DFT results

We ran the relaxation of a second structure type (r2SCAN) on tetragonal HgCuTe<sub>2</sub> (space group I-42d) (type: NaFeO2) and found that its volume change on transformation to the α-NaFeO<sub>2</sub>-type structure is -18.0 % and its DFT bandgap difference (α-NaFeO<sub>2</sub> type minus original structure) is 0.00 eV.